Compound, Space group, Method, Calculated smallest valence-to-conduction band separation at the same k-point [eV]
KSr2ScSe4, P2/c, HSE, 2.60